Calculated properties

With SevenNet-0 (machine-learned potential), we obtain for AgPdCa (space group Imma) a lowest optical-branch frequency at the BZ center (negative for an imaginary mode) of 40.64 1/cm.

Calculations on Ta3Cr2Rh (space group P4/mmm) with SevenNet-l3i5 (machine-learned potential) yield a lowest optical-branch frequency at the BZ center (negative for an imaginary mode) of 60.11 1/cm.